We ran DFT-r2SCAN on a tetragonal Y4ZrN5(1 1 0) slab in I4/mmm and found that its surface formation energy is 1.16 J m⁻².

We ran DFT-r2SCAN on rock-salt NbC in Fm-3m and found that its shear modulus is 215 GPa and its Young's modulus is 524 GPa. Experiment gives NbC (Fm-3m) a shear modulus of 200 GPa (cubic, 293 K) and a Young's modulus of 580 GPa.

When a monoclinic CuSn2Sb3(0 2 1) slab in Cc is calculated with DFT-r2SCAN, the surface formation energy is 0.55 J m⁻².

When the point defect Na_La in cubic lanthanum gallium garnet in Ia-3d is calculated with r2SCAN, against HSE06's band edges, the deepest defect transition level, from the nearer of the VBM and CBM is 1.52 eV.

When monoclinic Ta5W in C2/m is calculated with DFT-r2SCAN, the average energy of a set of vacancies is 3.04 eV.

We ran DFT-r2SCAN on tetragonal Nb4W5 in I4/mmm and found that its area-averaged γ of the equilibrium crystal shape (ECS) is 2.96 J m⁻², its flatness of the equilibrium crystal shape is 1, its elongation of the equilibrium crystal shape is 1.05, its sphericity Ψ of the equilibrium particle shape is 0.94 and its energy of formation of a 5 nm nanocrystal is 0.352 eV/atom.

We ran DFT-r2SCAN on the (110) surface of SrCdAl3 in I4mm and found that its work function φ is 3.58 eV.

We ran r2SCAN+rVV10 on hexagonal SrIn2As2 in P63/mmc and found that its formation energy from the elements is -0.80 eV/atom.

We ran r2SCAN+rVV10 on the (101) surface of KInSb4 in Pnma and found that its surface formation energy is 0.55 J m⁻².

We ran r2SCAN+D4 on a monoclinic LiBiBr4(1 0 0) slab in C2/m and found that its surface formation energy is 0.07 J m⁻².

When orthorhombic calcium tellurite in Pmmn is calculated with HSE06+D3, the calculated energy gap is 4.12 eV.

We ran r2SCAN+rVV10 on the (11-20) surface of SrAlSnH in P3m1 and found that its VBM depth below vacuum is 4.07 eV.

We ran r2SCAN+rVV10 on hexagonal Cs3OI in P63/mmc and found that its cell volume per atom is 38.9 Å³ per atom.

When a cubic Co16ZnSi15(1 1 0) slab in Fm-3m is calculated with DFT-r2SCAN, the surface formation energy is 1.28 J m⁻².

When orthorhombic AgCd2InS4 in Pmn21 is calculated with an optimally tuned hybrid (PBE-based), the optimally tuned short-range exact-exchange fraction is 27.7 % and the spread Ω of the Wannier function used in the optimal tuning is 2.68 Å².

We ran r2SCAN+rVV10 on tetragonal RbLi2PTe4 in I-42m and found that its density ρ is 4.16 g/cc, its energy relative to the most stable decomposition products is 69 meV/atom and its cohesive energy per atom is 2.86 eV/atom.